At the ωB97X-D3(BJ) level, gaseous AlBr3(thf) (name: tribromo(tetrahydrofuran)aluminium) shows a shortest Al-Br distance (center to ligand) of 2.260 Å, a longest Al-Br distance (center to ligand) of 2.276 Å, a Al-O distance of 1.884 Å, a smallest Br-Al-Br angle of 115 degrees, a largest Br-Al-Br angle of 117 degrees and a smallest Br-Al-O angle of 100 degrees.
According to ωB97X-D3(BJ), gaseous AlBr3(NCMe)⁺ (doublet, cation of: (acetonitrile)tribromoaluminium) has a shortest Al-Br distance (center to ligand) of 2.192 Å, a longest Al-Br distance (center to ligand) of 2.320 Å, a Al-N distance of 1.909 Å, a smallest Br-Al-Br angle of 77 degrees, a largest Br-Al-Br angle of 125 degrees and a smallest Br-Al-N angle of 107 degrees.